DFT-HSE06 run on InGaZnO4 [P2/m], Tc on Ga's site, with its cations ordered, net spin 1 μB at charge +3 and 2 μB at charge +2 (remark: such energies were too low in their lab check) finished: vertical PL energy, conduction band electron captured by the defect at q = +3 = 1.67 eV, optical ionization energy (vertical) for hole detrapping from charge +3 = 1.35 eV
DFT (LDA) run on N-doped Pca2₁ Hf0.5Zr0.5O2 with N substituting on 6.25% of the anion sublattice and compensating O vacancies on 3.12% of O sites, zero external stress, random alloy modelled by one Hf16Zr16O58N4 SQS (remark: not checked against measurements; the polar phase is strongly distorted) finished: bulk modulus (Voigt–Reuss–Hill average) = 201 GPa, shear modulus G (VRH) = 95 GPa
PBE0-D3(BJ)//ωB97X-D3(BJ) run on gas-phase dissociative ionization e⁻ + ZnMe(CH2SiMe3) → Zn(CH2SiMe3)⁺ + CH3 + 2 e⁻ (remark: not checked against measurements) finished: thermochemical threshold E_th(0 K) = 9.92 eV
harmonic transition-state theory on RPBE//rev-vdW-DF2 run on reaction AlH(acac)* → Al(acac)* + H* on Al-terminated RuAl(100), acac: acetylacetonate finished: 200 °C forward rate constant, log10(k/s⁻¹) = 1.5, 300 °C forward rate constant, log10(k/s⁻¹) = 3.7, 400 °C forward rate constant, log10(k/s⁻¹) = 5.2, log10 of the backward rate constant in site⁻¹ s⁻¹ at 300 °C and unit coverages = 8.2
r²SCAN-D4//PBE0-D3(BJ) run on gas-phase reaction InEt2(hmds) + HF → InEtF(hmds) + C2H6, hmds: bis(trimethylsilyl)amido (remark: not checked against measurements; the barrier from the reactants' complex may be much higher) finished: one-step enthalpic barrier at 298 K, measured from the isolated reactants = -3.8 kJ mol⁻¹
r²SCAN+rVV10 run on polar orthorhombic ZrO2 whose cation sites are 6.25% La and 3.12% Ti, with 1.56% of the O sites vacant to compensate, zero external stress, random alloy modelled by one Zr29La2TiO63 SQS (remark: not checked against measurements) finished: bulk modulus (Voigt–Reuss–Hill average) = 185 GPa, shear modulus G (VRH) = 93 GPa
r²SCAN+rVV10 run on a free-standing (010) film of 6 cation layers cut from polar orthorhombic (Pca21) ZrO2, polar axis c, with 1 NH3 taken up on each face per 27 Å² cell (remark: not checked against measurements; sensitive to the arrangement of H; the k-mesh can miss a band edge) finished: mean ionization potential (IP) of the top and bottom surfaces = 5.50 eV, depth of the conduction band minimum below the vacuum level, averaged over both faces = 1.26 eV, computed E_g (counting any surface states) = 4.24 eV
ωB97M-V//r²SCAN+rVV10 run on amorphous SiO2 with a methylated surface, used as a model of SiOCH, having 2.8 Si-CH3 and 1.4 OH per square nanometer, inhibitor layer of butyl(dimethylamino)dimethylsilane (bound by SiMe2(nBu)(NMe2) + H* → SiC6H15* + C2H7N), supercell area of 1.45 nm² (remark: r2SCAN+rVV10 missed its lab check on layers' densities and losses; another form might fill its gaps; one patch of a glass that a learned potential made; the slab may have a lower form) finished: θ_sat, until sites run out or further molecules gain over 0.5 eV less than the first = 0.7 molecules per nm²
RPBE//rev-vdW-DF2 run on CH3O/Co(0001) (remark: the same calculation in rev-vdW-DF2 missed its lab check) finished: formation energy relative to CH4(g), H2O(g) and H2(g) = 1.16 eV
r²SCAN+rVV10 run on amorphous Si3N4 with 4.3 NH2 and 4.3 NH per nm², reaction N-H* + Hf(MeCp)2Me(OMe) → N-Hf(MeCp)2(OMe)* + CH4 (Hf(MeCp)2Me(OMe) = methoxo(methyl)bis(methylcyclopentadienyl)hafnium) at a full inhibitor layer of acetic acid (bound by AcOH + NH2* → C2H3O2* + NH3; 4.3 per nm²), less one molecule per cell,, 1.16 nm² cell (remark: a spectator ligand has slipped on or left its metal; one patch of a glass that a learned potential made; the slab has a lower form) finished: reacting H–C bond distance at the saddle point = 1.45 Å, reacting Hf–N bond distance at the saddle point = 2.47 Å, reacting N–H bond distance at the saddle point = 1.29 Å, reacting Hf–C bond distance at the saddle point = 2.42 Å
r²SCAN+rVV10 run on Sc-doped tetragonal (P42/nmc) Hf0.5Zr0.5O2 with Sc on 12.5% of cation sites and compensating vacancies on 3.12% of O sites, zero external stress, random alloy modelled by one Hf14Zr14Sc4O62 SQS finished: mean Bader net atomic charge on scandium = 2.12 e, mean Bader net atomic charge on hafnium = 2.74 e, mean Bader net atomic charge on zirconium = 2.69 e, mean Bader net atomic charge on oxygen = -1.36 e
rev-vdW-DF2 run on H adatom overlayer on Mo(111), A = 1.2 nm² finished: electron work function at a surface coverage of 8.3 nm⁻² = 4.31 eV, adsorbate Bader charge, averaged over the adlayer, at 8.3 adsorbates/nm² = -0.43 e, electron work function at a surface coverage of 11.6 nm⁻² = 4.35 eV, adsorbate Bader charge, averaged over the adlayer, at 11.6 adsorbates/nm² = -0.42 e, electron work function at a surface coverage of 14.1 nm⁻² = 4.45 eV, adsorbate Bader charge, averaged over the adlayer, at 14.1 adsorbates/nm² = -0.40 e
DFT-r2SCAN run on amorphous indium gallium zinc oxide with In:Ga:Zn = 3:2:1 (remark: a learned potential made the glass) finished: average bonded In-O interatomic distance = 2.184 Å, average bonded Ga-O interatomic distance = 1.897 Å, average bonded Zn-O interatomic distance = 2.026 Å, mean In coordination number = 5.57, mean Ga coordination number = 4.39, mean Zn coordination number = 4.35
r²SCAN+rVV10 on r²SCAN geometries run on initially adsorbate-free Ru(0001) slab with Cl added at an areal density of 4.0 nm⁻², recoil ejection of Cl from the surface, outermost Cl atom with 3 Cl-Ru bonds to the surface, recoil along the outward surface normal, 0.76 nm² cell, 0 K (remark: the same calculation in r2SCAN missed its lab check on differences between elements' cohesive energies) finished: single-point removal energy of neutral Cl with no geometry optimization = 4.11 eV
DFT-HSE06 run on sapphire (aluminum oxide), F_O, charge 0, spin 1/2, about C2 symmetry, nucleus: F with 2 Al at 1.78 Å, part of the defect, 2.5 Å from the atom with the most spin (remark: this charge is never the stable one; in a test radical the isotropic part was over 25% off the all-electron value) finished: smallest-magnitude principal value of the ¹⁹F hyperfine tensor = 1975 MHz, ¹⁹F hyperfine A-tensor eigenvalue with the second-largest absolute value = 1982 MHz, largest-magnitude principal value of the ¹⁹F hyperfine tensor = 2363 MHz, core spin-polarization component of the ¹⁹F isotropic HFCC = -43.8 MHz
optB88-vdW//rev-vdW-DF2 run on CH2CCH2(ads) → CH2CCH(ads) + H(ads) on the Ir(111) surface (remark: the same calculation in rev-vdW-DF2 missed its lab check) finished: activation energy from the adsorbed reactant = 0.50 eV, TS energy vs. gas-phase reactant = -2.01 eV